Calculations on CaTaN2 (R-3m, #166) with DFT (r2SCAN) yield a calculated band gap of 0.0 eV.
Calculations on Ho2MgTiO6 (P21/c, #14) with hybrid DFT (HSE06) (remark: 4f levels left out) yield a calculated least direct gap of 5.23 eV and a calculated band gap with spin-orbit coupling of 5.05 eV.